Simulation summary

2H-aluminum nitride, Be–Zr complex (Be(Al)–Zr(Al)), charge +1, spin 1/2, about C1 symmetry, nucleus: N with 4 Al at 1.89 to 1.90 Å, 2.88 Å from the atom with the most spin by r²SCAN on HSE06 geometries → quadrupolar coupling constant C_Q for nitrogen-14 0.27 MHz, integrated spin magnetization in the atom's Voronoi volume 0.052 electrons